Simulation summary

With HSE06, we obtain for a Tc dopant on an Al site (TcAl) in sapphire (Al₂O₃) (charge -1, spin 1/2, about C3 symmetry, nucleus: Al with 6 O at 1.87 to 1.98 Å, 2.65 Å from the atom with the most spin) (remark: the isotropic part lacks core polarization) an isotropic ²⁷Al HFCC of -6.96 MHz and a ²⁷Al dipolar hyperfine coupling b (A∥ = a_iso + 2b) of 1.05 MHz.

With DD-PBE0 on HSE06 geometries, we obtain for a Ta dopant on an Al site (TaAl) in AlN (charge 0, spin 1, about C3v symmetry, nucleus: Al with 4 N at 1.89 to 1.97 Å, 4.62 Å from the atom with the most spin) (remark: the isotropic part lacks core polarization) an isotropic ²⁷Al HFCC of -1.64 MHz and a ²⁷Al dipolar hyperfine coupling b (A∥ = a_iso + 2b) of -0.05 MHz.

With PBEsol on HSE06 geometries, we obtain for the complex formed by an Al dopant on an In site and a Ga dopant on an In site (AlIn–GaIn) in bixbyite In₂O₃ (charge +1, spin 1/2, on the In site with 6 O at a mean 2.18 Å and the In site with 6 O at a mean 2.19 Å, about C1 symmetry, nucleus: Al with 6 O at 1.91 to 2.05 Å, part of the defect, 1.96 Å from the atom with the most spin) (remark: the isotropic part lacks core polarization) an isotropic ²⁷Al HFCC of -18.2 MHz and a ²⁷Al dipolar hyperfine coupling b (A∥ = a_iso + 2b) of 0.64 MHz.